DFT-HSE06 predicts that La6Li6BiSb7 (R3) (remark: doubtful: it includes the strain energy of another functional's geometry) has an energy of mixing from La3Li3Bi4 and La3Li3Sb4 in the I-43d structure of 0.937 meV/atom.